Computed values

Measurements on Si1 Ti1 (Pnma) find a formation enthalpy of -164.6 kJ/mol, or -0.853 eV/atom (298 K).
Task: estimate the PBE result for Si1 Ti1 in Cmmm, #65 (remark: doubtful: it includes the strain energy of another functional's geometry).
Answer: enthalpy of formation -0.5 eV per atom

Q: What does SevenNet-0 (machine-learned potential) give for FeB-type YNi in Pnma, #62?
A: The enthalpy of formation is -0.4 eV per atom.

As measured, Mg2Ge (Fm-3m) has a formation enthalpy of -27.53 kcal/mol (298 K).
Task: estimate the PBEsol+D3(BJ) result for antifluorite Mg$_2$Ge in Fm-3m, #225.
Answer: enthalpy of formation -0.3 eV per atom

Task: estimate the r²SCAN result for Na6 O5 S1 in P3, #143.
Answer: enthalpy of formation -1.2 eV per atom

Q: What does LDA give for Ge1 O4 Sn1 in P2$_1$/m, #11?
A: The enthalpy of formation is -1.8 eV per atom.

Experimentally, Mo2 N1 (phase not stated) has a formation enthalpy of -19.5 kcal/mol (298 K).
Task: estimate the MACE-MPA-0 (machine-learned potential) result for Mo2 N1 in R-3m, #166.
Answer: enthalpy of formation -0.2 eV per atom

Q: What does PBEsol give for Ag2 Sr1 in Imma, #74?
A: The enthalpy of formation is -0.3 eV per atom.

Q: What does PET-MAD-S 1.6 (machine-learned potential) give for Hf3 N8 Si3 in C2, #5?
A: The enthalpy of formation is -1.4 eV per atom.

Task: estimate the PBEsol result for Ir1 O4 Ti1 in Cmmm, #65.
Answer: enthalpy of formation -1.9 eV per atom

Q: What does MACE-MPA-0 (machine-learned potential) give for Mo1 Te4 W1 in Pmn2$_1$, #31 (remark: doubtful: it includes the strain energy of another functional's geometry)?
A: The enthalpy of formation is -0.2 eV per atom.

Task: estimate the PBE+D3 result for Al3P2As in P3m1 (remark: doubtful: it includes the strain energy of another functional's geometry).
Answer: enthalpy of formation -0.6 eV per atom

Q: What does PBEsol give for Al3 As2 In5 P2 Sb4 in Cm, #8?
A: The enthalpy of formation is -0.1 eV per atom.